DFT results

Ni₂CaO₂ (No. 141)
functional: r²SCAN
E_f: -1.5 eV/atom